{"compound": "Pt2NaSe3", "space_group": "P63mc, No. 186", "method": "r²SCANh", "calculated maximum gap around the Fermi energy [eV]": 1.693, "calculated ε(lowest unoccupied) − ε(highest occupied) [eV]": 1.693}